DFT results

- hexagonal yttrium titanium boride (YTiB4) (space group P6/mmm): r2SCAN calculated E$_{g}$ 0.00 eV
- B2 AuCd (space group Pm-3m): r2SCAN solar absorptivity of a planar surface 16 %, LSPR quality factor −ε′/ε″ (λ = 633 nm) 1.03, reflectivity R(λ = 633 nm) 76 %, T$_{vis}$ (daylight, 10 nm thick film) 20 %, reflectance difference between polarizations at 633 nm 0 points, middle principal plasma frequency normalised by the highest 1
- ThSbAs (space group P4/nmm): r²SCAN+rVV10 enthalpy of formation -1.17 eV/atom
- Li$_{4}$CN$_{2}$F$_{2}$ (space group Pmna): HSE06 enthalpy of formation -1.70 eV/atom
- InK$_{3}$P$_{2}$ (space group Ibam): r²SCAN+rVV10 calculated direct band gap 1.24 eV
- SnBaH (space group Cmcm): r²SCAN+rVV10 total magnetic moment per atom 0.00 Bohr magnetons per atom
- Zr2PdH2 (space group I4/mmm): r2SCAN density 7.49 g/cc, formation energy with respect to competing phases 61 meV per atom, energy of cohesion 4.62 eV/atom, electronic DOS g(E$_{F}$) 0.64 per eV per atom
- Ag2ZrCl6 (space group P-31m): r2SCAN total magnetic moment per atom 0.00 Bohr magnetons per atom
- AlYLa$_{2}$ (space group Cmcm): r2SCAN density 5.51 g/cc, formation energy with respect to competing phases 25 meV per atom, energy of cohesion 4.13 eV/atom, electronic DOS g(E$_{F}$) 0.94 per eV per atom
- Co$_{3}$Nb$_{3}$Ge$_{2}$B (space group P-62m): a learned potential, which relaxed it where DFT didn't volume after relaxation with a machine-learning potential only 13.04 Å³ per atom, ΔE$_{f}$ (MLIP-only relaxation) -0.402 eV/atom, MLIP E$_{hull}$ (MLIP-relaxed structure) 125 meV per atom
- Zn$_{3}$Y$_{2}$P$_{4}$ (space group P2$_{1}$/m): r2SCAN mean atomic volume 20.0 Å³ per atom
- AgTlTe (space group F-43m): r2SCAN density 8.33 g/cc, formation energy with respect to competing phases 81 meV per atom, energy of cohesion 2.59 eV/atom
- CdZnTe2 (space group P-4m2): r²SCAN+rVV10 mean atomic volume 31.2 Å³ per atom
- ZrMgLa$_{2}$O$_{6}$ (space group P2$_{1}$/c): PBEsol mean atomic volume 13.1 Å³ per atom
- LiScTe$_{2}$O$_{6}$ (space group R3): r2SCAN total magnetic moment per atom 0.00 Bohr magnetons per atom
- RhTi$_{2}$ (space group I4/mmm): r²SCAN+rVV10 enthalpy of formation -0.67 eV/atom